DFT results

DFT-PBEsol predicts that PtCu2 [#139] has a ΔE_f of -0.1 eV per atom. DFT-r2SCAN predicts that BiSbTe3 [#11] (remark: doubtful: it includes the strain energy of another functional's geometry) has a ΔE_f of -0.2 eV per atom. PBE+D3(BJ) gives HfCl4 [#13] a ΔE_f of -2.0 eV per atom. Measurements on it find a formation enthalpy of -237 kcal/mol (298 K). DFT-PBEsol predicts that In5Al3As2Sb6 [#6] has a ΔE_f of -0.1 eV per atom. optB88-vdW gives La2Ru6Si3Ge [#187] (remark: doubtful: it includes the strain energy of another functional's geometry) a ΔE_f of -0.4 eV per atom. PET-OMat-S+D3(BJ) (machine-learned potential) predicts that InAlP2 [Pmc21] has a ΔE_f of -0.4 eV per atom. DFT (LDA) predicts that a sheet of LiBiCl4 [C2/m] (1 layer) has a ΔE_f of -1.4 eV per atom. DFT-PBE gives CdCuSeSO8 [Cm] a ΔE_f of -0.9 eV per atom. DFT-PBEsol predicts that Ag2Ga2SeS3 [#5] has a ΔE_f of -0.5 eV per atom. DFT-PBEsol gives Cs3RbO2 [#224] a ΔE_f of -1.0 eV per atom. DFT-PBE gives SnSi3 [#160] a ΔE_f of 0.1 eV per atom. DFT-PBE gives Al2In2P2AsSb [Pmm2] a ΔE_f of -0.3 eV per atom.